Simulation summary

Task: estimate the PBEsol result for a (11-20)-oriented surface of PdFe [R-3m, #166] (5.3 Å slab).
Answer: γ_surf 2.0 J/m^2

Q: What does WC give for a (0 0 1)-oriented surface of rock-salt MnO [Fm-3m, #225] (17.4 Å slab) (remark: not the ground state; doubtful: it includes the strain energy of another functional's geometry)?
A: The γ_surf is 0.6 J/m^2.

Task: estimate the PBEsol result for a (0 0 1)-oriented surface of Co4Ru [C2/m, #12] (15.8 Å slab).
Answer: γ_surf 3.1 J/m^2

Task: estimate the LDA result for a (0 0 1)-oriented surface of Cr3Se4 [C2/m, #12] (16.8 Å slab) (remark: doubtful: it includes the strain energy of another functional's geometry).
Answer: γ_surf 1.4 J/m^2

Task: estimate the PBEsol result for the (001) surface of LiAgF4 [P21/c] (12.1 Å film).
Answer: γ_surf 0.2 J/m^2

Task: estimate the PBE result for a (11-20)-oriented surface of Si2CGe [R3m, #160] (5.2 Å slab).
Answer: γ_surf 0.6 J/m^2

Q: What does EAM (force field) give for a (10-11)-oriented surface of CuAl [R-3m, #166] (4.8 Å slab)?
A: The γ_surf is 1.3 J/m^2.

Task: estimate the revPBE result for the (100) surface of HfO2 [P42/nmc] (7.1 Å film).
Answer: γ_surf 0.7 J/m^2